formula & symmetry & case & method & remark & result \\
\hline
As1 Fr1 H1 & C2/m, No. 12 & - & GGA-PBEsol & doubtful: the gap is so narrow that the bands may be inverted & hole mass (harmonic mean over directions) 0.513 m_e \\
Au2 Mg1 Sr1 Zn2 & P-3m1, No. 164 & (11-20) surface, 9.0 Å film & GGA-PBEsol & - & density of states within about 0.2 eV of the Fermi level 0.454 states/eV per atom \\
As1 Ga1 S3 Se1 & P1, No. 1 & V_{As}^{×}, 36-atom cell & MGGAC & - & net spin moment of the cell 1.007 μB; largest spin moment on one atom 0.270 μB \\
Ir1 Mn4 Pt3 Sn4 & P-43m, No. 215 & - & GGA-PBEsol & - & energy of mixing from MnPtSn and MnIrSn in the F-43m structure 1.112 meV/atom; Poisson's ratio (Hill average) 0.389; longitudinal speed of sound in a polycrystal 3.910 km/s; transverse speed of sound in a polycrystal 1.665 km/s; elastic Debye temperature 210.1 K \\
Cl2 O2 Os1 & I4/mmm, No. 139 & nanosheet, 2 layers & r2SCAN+D3(BJ)-ATM & doubtful & density of states within about 0.2 eV of the Fermi level 0.587 states/eV per atom; spin polarisation near the Fermi level -45.10 %; largest spin moment on one atom 0.425 μB \\
Nb3 Te4 & P63/m, No. 176 & Au_{Nb}, 1 in 12 & r2SCAN+D3(BJ) & - & density of states within about 0.4 eV of the Fermi level 0.396 states/eV per atom \\
As3 Sc1 Te3 Y5 & Cm, No. 8 & - & MACE-MPA-0 (machine-learned potential) & - & formation energy -1.49 eV per atom \\
TaVIrCo2 & Cmmm & - & r²SCAN & - & volume 13.0 Å³ per atom \\